Calculated properties

LaHfOx glass (La:Hf = 60:40) was studied in r2SCAN+rVV10 (remark: a learned potential made the glass), where its density equals 7.320 g/cm³, its Young's modulus equals 92.371 GPa, its mean coordination of the cations equals 6.423, its mean bond length equals 2.340 Å and its formation energy equals -3.741 eV/atom.
Within r2SCAN+rVV10, In–Si–Te–Se glass (14 at.% In, 29 at.% Si, 38 at.% Te and 19 at.% Se) (remark: a learned potential made the glass) is found to have a density of 4.45 g/cm³.